Simulation summary

Calculations on an O vacancy (charge 0; 1.8 Å into the amorphous Al2O3 from the interface at the C face (000-1) of 4H-SiC; nearest its centre are Al at 1.5 Å, Al at 1.8 Å and Al at 1.9 Å) in a stack of Al2O3/4H-SiC(0001) with PBEsol on HSE06 geometries (remark: atoms' shifts narrowly missed their lab check; one small model of the interface) yield an initial-state shift in the 1s binding energy of one oxygen atom caused by the defect centered 2.7 Å away of 0.12 eV, an initial-state shift in the 1s binding energy of one oxygen atom caused by the defect centered 2.8 Å away of -0.07 eV, an initial-state O 1s core-level shift (CLS) in binding energy due to the defect for a single atom at 2.9 Å from its centre (lower in value of 2 inequivalent sites there) of -0.16 eV, a defect-induced initial-state O 1s binding-energy shift for one atom 2.9 Å from the defect center (higher-valued of 2 site types at that distance) of 0.03 eV, an initial-state shift in the 1s binding energy of one carbon atom caused by the defect centered 2.9 Å away of -0.02 eV and an initial-state shift in the 2p binding energy of one aluminum atom caused by the defect centered 3.0 Å away of 0.13 eV. Calculations on an O vacancy (charge +2; 1.1 Å into the amorphous In3GaZn2O8 from the interface; nearest its centre are O at 2.1 Å, Zn at 2.2 Å and In at 2.2 Å) in a stack of amorphous Al2O3 on an amorphous In3GaZn2O8 substrate with PBEsol on HSE06 geometries (remark: atoms' shifts narrowly missed their lab check; one small model of the interface; includes a wider rearrangement of the stack) yield an initial-state O 1s core-level shift (CLS) in binding energy due to the defect for a single atom at 3.0 Å from its centre (lower in value of 2 inequivalent sites there) of 0.25 eV, a defect-induced initial-state O 1s binding-energy shift for one atom 3.0 Å from the defect center (higher-valued of 2 site types at that distance) of 0.45 eV, an initial-state O 1s core-level shift (CLS) in binding energy due to the defect for a single atom at 3.1 Å from its centre (lower in value of 2 inequivalent sites there) of 0.46 eV, a defect-induced initial-state O 1s binding-energy shift for one atom 3.1 Å from the defect center (higher-valued of 2 site types at that distance) of 0.86 eV, an initial-state shift in the 2p binding energy of one aluminum atom caused by the defect centered 3.1 Å away of 0.38 eV and an initial-state shift in the 1s binding energy of one oxygen atom caused by the defect centered 3.2 Å away of 0.54 eV. With PBEsol on HSE06 geometries, we obtain for an O vacancy with added H (charge +1; 1.7 Å into the amorphous HfO2 from the interface; nearest its centre are H at 0.0 Å, O at 1.0 Å and O at 2.2 Å) in a stack of HfO2/Si(001) stack (remark: atoms' shifts narrowly missed their lab check; one small model of the interface; atoms move off their sites; the passivant doesn't stay bonded at the defect) an initial-state shift in the 1s binding energy of one oxygen atom caused by the defect centered 3.5 Å away of 0.29 eV, an initial-state shift in the 2p binding energy of one silicon atom caused by the defect centered 3.5 Å away of 0.24 eV and an initial-state shift in the 2p binding energy of one silicon atom caused by the defect centered 3.7 Å away of 0.11 eV. With PBEsol on HSE06 geometries, we obtain for interstitial H (charge +1; 4.8 Å into the amorphous SiO2 from the interface; nearest its centre are H at 0.0 Å, O at 1.0 Å and O at 1.4 Å) in a stack of compressively strained SiO2/Si(001) (1.5% biaxial) (remark: atoms' shifts narrowly missed their lab check; one small model of the interface) an initial-state shift in the 1s binding energy of one oxygen atom caused by the defect centered 1.0 Å away of 2.92 eV, an initial-state shift in the 1s binding energy of one oxygen atom caused by the defect centered 1.4 Å away of 1.86 eV, an initial-state shift in the 2p binding energy of one silicon atom caused by the defect centered 2.3 Å away of 1.45 eV, an initial-state shift in the 1s binding energy of one oxygen atom caused by the defect centered 2.4 Å away of 1.29 eV, an initial-state Si 2p core-level shift (CLS) in binding energy due to the defect for a single atom at 2.4 Å from its centre (lower in value of 2 inequivalent sites there) of 1.24 eV and a defect-induced initial-state Si 2p binding-energy shift for one atom 2.4 Å from the defect center (higher-valued of 2 site types at that distance) of 1.36 eV. Calculations on Si on Hf's site (2.0 Å into the orthorhombic Hf0.5Zr0.5O2 from the electrode's outer plane that the polarization points towards; nearest its centre are Si at 0.0 Å, O at 1.7 Å and O at 1.8 Å) in a stack of orthorhombic Hf0.5Zr0.5O2 capacitor with TiN(111) electrodes and an excess of 5.6 oxygen atoms per nm² with PBEsol on r²SCAN geometries (remark: atoms' shifts narrowly missed their lab check; one small model of the interface; the oxide has a head-to-head domain wall; includes a wider rearrangement of the stack; atoms move off their sites) yield an initial-state shift in the 1s binding energy of one oxygen atom caused by the defect centered 3.0 Å away of -0.88 eV, an initial-state O 1s core-level shift (CLS) in binding energy due to the defect for a single atom at 3.1 Å from its centre (lower in value of 2 inequivalent sites there) of -0.36 eV, a defect-induced initial-state O 1s binding-energy shift for one atom 3.1 Å from the defect center (higher-valued of 2 site types at that distance) of -0.22 eV, an initial-state O 1s core-level shift (CLS) in binding energy due to the defect for a single atom at 3.3 Å from its centre (lower in value of 2 inequivalent sites there) of -0.71 eV, a defect-induced initial-state O 1s binding-energy shift for one atom 3.3 Å from the defect center (higher-valued of 2 site types at that distance) of -0.12 eV and an initial-state shift in the 1s binding energy of one nitrogen atom caused by the defect centered 3.4 Å away of 0.00 eV. Calculations on an O vacancy (charge +2; 2.5 Å into the amorphous HfO2 from the interface at the Ga face (0001) of GaN; nearest its centre are O at 2.1 Å, O at 2.1 Å and O at 2.3 Å) in a stack of HfO2 layer on the (0001) surface of GaN with PBEsol on HSE06 geometries (remark: atoms' shifts narrowly missed their lab check; one small model of the interface) yield an initial-state shift in the 1s binding energy of one oxygen atom caused by the defect centered 3.4 Å away of 0.13 eV, an initial-state shift in the 4f binding energy of one hafnium atom caused by the defect centered 3.4 Å away of 0.19 eV, an initial-state shift in the 1s binding energy of one oxygen atom caused by the defect centered 3.7 Å away of 0.39 eV and an initial-state shift in the 2p binding energy of one gallium atom caused by the defect centered 3.7 Å away of 0.46 eV. With PBEsol on HSE06 geometries, we obtain for an O vacancy (charge +2; 4.2 Å into the amorphous ZrO2 from the interface; nearest its centre are O at 1.6 Å, O at 1.8 Å and Zr at 2.0 Å) in a stack of amorphous ZrO2 on amorphous Al2O3 (remark: atoms' shifts narrowly missed their lab check; one small model of the interface; includes a wider rearrangement of the stack; atoms move off their sites) an initial-state shift in the 1s binding energy of one oxygen atom caused by the defect centered 1.6 Å away of 0.27 eV, an initial-state shift in the 1s binding energy of one oxygen atom caused by the defect centered 1.8 Å away of 0.40 eV, a change in Zr 3d binding energy on introducing the defect (initial-state model, 2-atom average at 2.0 Å from the defect centre) of 0.20 eV, an initial-state shift in the 1s binding energy of one oxygen atom caused by the defect centered 2.2 Å away of 0.44 eV, an initial-state shift in the 3d binding energy of one zirconium atom caused by the defect centered 2.4 Å away of 0.14 eV and an initial-state shift in the 1s binding energy of one oxygen atom caused by the defect centered 2.5 Å away of 0.03 eV. With PBEsol on HSE06 geometries, we obtain for interstitial O (charge 0; 0.3 Å into the amorphous HfO2 from the interface; nearest its centre are O at 0.0 Å, O at 1.4 Å and Si at 1.7 Å) in a stack of amorphous HfO2 on an amorphous SiO2 substrate (remark: atoms' shifts narrowly missed their lab check; one small model of the interface; a lower structure may be missing) an initial-state shift in the 1s binding energy of one oxygen atom caused by the defect centered 3.0 Å away of 0.04 eV, an initial-state shift in the 4f binding energy of one hafnium atom caused by the defect centered 3.1 Å away of -0.30 eV, an initial-state O 1s core-level shift (CLS) in binding energy due to the defect for a single atom at 3.2 Å from its centre (lower in value of 2 inequivalent sites there) of -0.34 eV, an initial-state ΔBE(O 1s) due to the defect (avg. of 2 atoms, higher ΔBE of 2 site types 3.2 Å from defect center) of -0.02 eV, an initial-state O 1s core-level shift (CLS) in binding energy due to the defect for a single atom at 3.3 Å from its centre (lower in value of 2 inequivalent sites there) of -0.11 eV and a defect-induced initial-state O 1s binding-energy shift for one atom 3.3 Å from the defect center (higher-valued of 2 site types at that distance) of -0.02 eV. Calculations on interstitial H (charge +1; 6.8 Å into the amorphous InGaZnO4 from the interface; nearest its centre are H at 0.0 Å, O at 1.0 Å and O at 2.1 Å) in a stack of amorphous HfO2 on an amorphous InGaZnO4 substrate with PBEsol on HSE06 geometries (remark: atoms' shifts narrowly missed their lab check; one small model of the interface) yield a defect-induced initial-state O 1s binding-energy shift for one atom 2.8 Å from the defect center (higher-valued of 2 site types at that distance) of 0.13 eV, an initial-state shift in the 1s binding energy of one oxygen atom caused by the defect centered 2.9 Å away of 0.32 eV, an initial-state shift in the 2p binding energy of one gallium atom caused by the defect centered 2.9 Å away of 0.10 eV, an initial-state shift in the 3d binding energy of one indium atom caused by the defect centered 3.2 Å away of 0.08 eV, an initial-state shift in the 2p binding energy of one gallium atom caused by the defect centered 3.3 Å away of 0.41 eV and an initial-state shift in the 2p binding energy of one zinc atom caused by the defect centered 3.4 Å away of 0.08 eV. Calculations on an N vacancy (charge +3; 1.5 Å into the GaN from the interface at the Ga face (0001) of GaN; nearest its centre are O at 0.2 Å, Ga at 1.8 Å and Ga at 2.0 Å) in a stack of Al2O3 layer on the (0001) surface of GaN with PBEsol on HSE06 geometries (remark: atoms' shifts narrowly missed their lab check; one small model of the interface; the glass has partly ordered; includes a wider rearrangement of the stack; atoms move off their sites) yield an initial-state shift in the 1s binding energy of one oxygen atom caused by the defect centered 0.2 Å away of 2.12 eV, an initial-state shift in the 2p binding energy of one gallium atom caused by the defect centered 1.8 Å away of 1.51 eV, an initial-state shift in the 2p binding energy of one gallium atom caused by the defect centered 2.0 Å away of 1.16 eV, an initial-state shift in the 2p binding energy of one gallium atom caused by the defect centered 2.1 Å away of 0.86 eV, an initial-state shift in the 2p binding energy of one gallium atom caused by the defect centered 2.2 Å away of 1.19 eV and an initial-state shift in the 1s binding energy of one oxygen atom caused by the defect centered 2.3 Å away of 0.97 eV. With PBEsol on HSE06 geometries, we obtain for an O vacancy (charge 0; 3.8 Å into the amorphous Al2O3 from the interface; nearest its centre are Al at 1.3 Å, Al at 1.5 Å and O at 2.4 Å) in a stack of Al2O3 on Si(001) (remark: atoms' shifts narrowly missed their lab check; one small model of the interface; includes a wider rearrangement of the stack) a defect-induced initial-state O 1s binding-energy shift for one atom 2.7 Å from the defect center (higher-valued of 2 site types at that distance) of 0.36 eV, an initial-state shift in the 1s binding energy of one oxygen atom caused by the defect centered 2.8 Å away of 0.79 eV, an initial-state shift in the 1s binding energy of one oxygen atom caused by the defect centered 2.9 Å away of -0.07 eV, an initial-state shift in the 2p binding energy of one aluminum atom caused by the defect centered 2.9 Å away of 0.54 eV, an initial-state O 1s core-level shift (CLS) in binding energy due to the defect for a single atom at 3.1 Å from its centre (lower in value of 2 inequivalent sites there) of -0.73 eV and a defect-induced initial-state O 1s binding-energy shift for one atom 3.1 Å from the defect center (higher-valued of 2 site types at that distance) of 0.23 eV. With PBEsol on HSE06 geometries, we obtain for a Ge dangling bond (backed by three Ge) (charge 0; spin moment 1 μB; 0.9 Å into the Ge from the interface; nearest its centre are Ge at 0.0 Å, Ge at 2.4 Å and Ge at 2.4 Å) in a stack of GeO2/Ge(110) stack (remark: atoms' shifts narrowly missed their lab check; one small model of the interface) an initial-state shift in the 1s binding energy of one oxygen atom caused by the defect centered 3.8 Å away of 0.00 eV, a change in Ge 2p binding energy on introducing the defect (initial-state model, 3-atom average at 3.9 Å from the defect centre) of -0.02 eV, a change in Ge 2p binding energy on introducing the defect (initial-state model, 3-atom average at 4.0 Å from the defect centre) of 0.01 eV, a change in Ge 2p binding energy on introducing the defect (initial-state model, 2-atom average at 4.1 Å from the defect centre) of -0.01 eV and an initial-state shift in the 1s binding energy of one oxygen atom caused by the defect centered 4.2 Å away of -0.01 eV. Calculations on interstitial O (charge +2; 6.2 Å into the amorphous InGaZnO4 from the interface; nearest its centre are O at 0.0 Å, O at 1.4 Å and Zn at 2.0 Å) in a stack of amorphous SiO2 on an amorphous InGaZnO4 substrate with PBEsol on HSE06 geometries (remark: atoms' shifts narrowly missed their lab check; one small model of the interface; includes a wider rearrangement of the stack; an unsure alignment; atoms move off their sites) yield a defect-induced initial-state O 1s binding-energy shift for one atom 3.0 Å from the defect center (3rd highest value among 3 site types at that distance) of 0.06 eV, a defect-induced initial-state O 1s binding-energy shift for one atom 3.0 Å from the defect center (2nd highest value among 3 site types at that distance) of 0.17 eV, a change in O 1s binding energy on introducing the defect (initial-state model, single-atom value, highest among 3 kinds of site 3.0 Å from the defect centre) of 0.31 eV, an initial-state shift in the 1s binding energy of one oxygen atom caused by the defect centered 3.1 Å away of 0.16 eV, a defect-induced initial-state O 1s binding-energy shift for one atom 3.2 Å from the defect center (3rd highest value among 3 site types at that distance) of -0.15 eV and a defect-induced initial-state O 1s binding-energy shift for one atom 3.2 Å from the defect center (2nd highest value among 3 site types at that distance) of 0.33 eV. Calculations on an O vacancy (charge 0; 3.1 Å into the amorphous HfO2 from the interface; nearest its centre are Zn at 1.7 Å, Hf at 2.1 Å and Hf at 2.1 Å) in a stack of amorphous HfO2 on amorphous InGaZn4O7 with PBEsol on HSE06 geometries (remark: atoms' shifts narrowly missed their lab check; one small model of the interface; includes a wider rearrangement of the stack) yield a defect-induced initial-state O 1s binding-energy shift for one atom 3.3 Å from the defect center (higher-valued of 2 site types at that distance) of 0.16 eV, a defect-induced initial-state O 1s binding-energy shift for one atom 3.7 Å from the defect center (3rd highest value among 3 site types at that distance) of -0.25 eV, a defect-induced initial-state O 1s binding-energy shift for one atom 3.7 Å from the defect center (2nd highest value among 3 site types at that distance) of 0.04 eV and a change in O 1s binding energy on introducing the defect (initial-state model, single-atom value, highest among 3 kinds of site 3.7 Å from the defect centre) of 0.29 eV. Calculations on an O vacancy (charge +1; spin moment 1 μB; 4.4 Å into the amorphous Al2O3 from the interface; nearest its centre are Al at 1.9 Å, Al at 2.0 Å and Al at 2.1 Å) in a stack of β-Ga2O3(-201) capped with amorphous Al2O3 with PBEsol on HSE06 geometries (remark: atoms' shifts narrowly missed their lab check; one small model of the interface; the glass has partly ordered) yield a defect-induced initial-state O 1s binding-energy shift for one atom 2.5 Å from the defect center (higher-valued of 2 site types at that distance) of 0.90 eV, an initial-state shift in the 1s binding energy of one oxygen atom caused by the defect centered 2.8 Å away of 0.65 eV, a change in O 1s binding energy on introducing the defect (initial-state model, 2-atom average at 2.9 Å from the defect centre) of 0.57 eV, an initial-state shift in the 2p binding energy of one aluminum atom caused by the defect centered 3.0 Å away of 0.49 eV, an initial-state shift in the 2p binding energy of one aluminum atom caused by the defect centered 3.1 Å away of 0.40 eV and a change in O 1s binding energy on introducing the defect (initial-state model, 2-atom average at 3.4 Å from the defect centre) of 0.32 eV. With PBEsol on HSE06 geometries, we obtain for interstitial O (charge -2; 3.2 Å into the amorphous ZrO2 from the SiO2/ZrO2 interface nearest the channel's lower face; nearest its centre are O at 0.0 Å, Zr at 2.0 Å and Zr at 2.2 Å) in a stack of ZrO2/SiO2 on Si(001) (remark: atoms' shifts narrowly missed their lab check; one small model of the interface; includes a wider rearrangement of the stack) an initial-state O 1s core-level shift (CLS) in binding energy due to the defect for a single atom at 3.3 Å from its centre (lower in value of 2 inequivalent sites there) of -0.10 eV, a defect-induced initial-state O 1s binding-energy shift for one atom 3.3 Å from the defect center (higher-valued of 2 site types at that distance) of 0.00 eV, an initial-state shift in the 3d binding energy of one zirconium atom caused by the defect centered 3.4 Å away of -0.06 eV and an initial-state shift in the 1s binding energy of one oxygen atom caused by the defect centered 3.4 Å away of -0.08 eV. With PBEsol on HSE06 geometries, we obtain for a Si dangling bond (backed by two N and one O) with added O (charge -1; 0.1 Å into the amorphous Si3N4 from the interface; nearest its centre are O at 0.8 Å, Si at 0.8 Å and O at 2.0 Å) in a stack of SiO2/Si3N4 interface (remark: atoms' shifts narrowly missed their lab check; one small model of the interface; a lower structure may be missing) an initial-state shift in the 1s binding energy of one oxygen atom caused by the defect centered 3.3 Å away of -0.51 eV, an initial-state shift in the 1s binding energy of one nitrogen atom caused by the defect centered 3.4 Å away of -0.07 eV, an initial-state shift in the 2p binding energy of one silicon atom caused by the defect centered 3.6 Å away of -0.32 eV, an initial-state shift in the 2p binding energy of one silicon atom caused by the defect centered 3.7 Å away of -0.10 eV and an initial-state shift in the 1s binding energy of one nitrogen atom caused by the defect centered 4.1 Å away of -0.11 eV. Calculations on an O vacancy with added F (charge +1; 2.1 Å into the amorphous Al2O3 from the interface; nearest its centre are F at 0.0 Å, Al at 1.8 Å and Al at 2.3 Å) in a stack of amorphous Al2O3 on an amorphous InGaZn4O7 substrate with PBEsol on HSE06 geometries (remark: atoms' shifts narrowly missed their lab check; one small model of the interface) yield a defect-induced initial-state O 1s binding-energy shift for one atom 2.6 Å from the defect center (higher-valued of 2 site types at that distance) of 0.40 eV, a change in O 1s binding energy on introducing the defect (initial-state model, 2-atom average at 2.7 Å from the defect centre) of 0.46 eV, an initial-state ΔBE(O 1s) due to the defect (avg. of 2 atoms, lower ΔBE of 2 site types 2.8 Å from defect center) of 0.25 eV, a defect-induced initial-state O 1s binding-energy shift for one atom 2.8 Å from the defect center (higher-valued of 2 site types at that distance) of 0.34 eV, an initial-state shift in the 2p binding energy of one aluminum atom caused by the defect centered 2.9 Å away of 0.27 eV and an initial-state shift in the 2p binding energy of one aluminum atom caused by the defect centered 3.0 Å away of 0.20 eV. With PBEsol on HSE06 geometries, we obtain for an O vacancy (charge -2; 3.0 Å into the orthorhombic Hf0.5Zr0.5O2 from the interface; nearest its centre are Zr at 1.7 Å, Hf at 2.1 Å and Zr at 2.3 Å) in a stack of o-Hf0.5Zr0.5O2(100)/a-SiO2 heterostructure (remark: atoms' shifts narrowly missed their lab check; one small model of the interface; the alloy is an ordered stand-in) an initial-state shift in the 1s binding energy of one oxygen atom caused by the defect centered 3.4 Å away of -0.42 eV, an initial-state shift in the 1s binding energy of one oxygen atom caused by the defect centered 3.5 Å away of -0.30 eV, an initial-state shift in the 1s binding energy of one oxygen atom caused by the defect centered 3.6 Å away of -0.23 eV, an initial-state shift in the 3d binding energy of one zirconium atom caused by the defect centered 3.6 Å away of -0.38 eV and an initial-state shift in the 4f binding energy of one hafnium atom caused by the defect centered 3.7 Å away of -0.44 eV. With PBEsol on HSE06 geometries, we obtain for an O vacancy with added H (charge +3; 4.2 Å into the amorphous InGa3Zn2O8 from the interface; nearest its centre are H at 0.0 Å, O at 1.0 Å and Ga at 2.4 Å) in a stack of amorphous HfO2 on an amorphous InGa3Zn2O8 substrate (remark: atoms' shifts narrowly missed their lab check; one small model of the interface; includes a wider rearrangement of the stack; atoms move off their sites; the passivant doesn't stay bonded at the defect) a defect-induced initial-state O 1s binding-energy shift for one atom 3.1 Å from the defect center (higher-valued of 2 site types at that distance) of 0.40 eV, an initial-state shift in the 1s binding energy of one oxygen atom caused by the defect centered 3.2 Å away of 0.47 eV, an initial-state shift in the 2p binding energy of one gallium atom caused by the defect centered 3.3 Å away of 0.62 eV and an initial-state shift in the 1s binding energy of one oxygen atom caused by the defect centered 3.3 Å away of 0.44 eV.